Computed values

At the PBE0@PBE level, Sr2HfZrO6 (P4/mmm) (at 6 GPa) shows a computed min. direct gap of 6.415 eV. According to TPSS, InVO$_{4}$-V has a computed min. direct gap of 1.735 eV. At the PBE+D3 level, Cd2Zn2S3Se (P3m1) (+1.2% uniaxial strain along [1-100]) shows a computed min. direct gap of 0.739 eV. According to SCAN, F6 La1 Lu1 (P2/m) (+0.8% [010] uniaxial strain) has a computed min. direct gap of 7.460 eV.